PuTe (Fm-3m), (110) surface, 8.7 Å film by r2SCAN -> vacuum work function 3.11 eV
(0001)-oriented hexagonal Co-Al compound CoAl3 surface (P63/mmc, no. 194), t_film = 15.0 Å by WC -> average DOS within approximately ±0.2 eV of the Fermi level 0.501 states/eV per atom
trigonal PbZnSeTe (P3m1, no. 156), sheet, 2 monolayers by rVV10 -> energy of cleavage 0.36 J/m^2
triclinic Au-Zn-Bi compound Au10Zn2Bi (P-1, no. 2), point defect Ga_Zn (site 1 of 2), site fraction 1/4 by HSE06 -> average DOS within approximately ±0.4 eV of the Fermi level 0.271 states/eV per atom